## wurtzite ZnSe (P63mc), temperature: 300, grain: 1
DFT-r2SCAN results
phonon thermal conductivity κph in the direction where it is highest, from the Boltzmann equation with r2SCAN at 300 K: 17.51 W/(m·K)
lattice contribution to the thermal conductivity at 300 K (directional average, single isotope per element, r2SCAN + BTE): 17.87 W/(m·K)
4ph scattering rate Γ_4ph normalised by the total rate for heat-carrying modes at 300 K (BTE with r2SCAN force constants): 16.7 %
phonon mean free path at which the normalized cumulative κL reaches 0.5 (BTE with r2SCAN, T = 300 K): 105.7 nm
κph,a (300 K, r2SCAN BTE): 16.58 W/(m·K)
component of the lattice thermal conductivity tensor along b at 300 K (DFT-r2SCAN, BTE): 16.58 W/(m·K)
experiment: ZnSe (F-43m): thermal conductivity 0.19 W/(cm K) (300 K, lattice part)

## orthorhombic SrEr2O4 (Pnma, No. 62)
DFT-r2SCAN results
K0: 131 GPa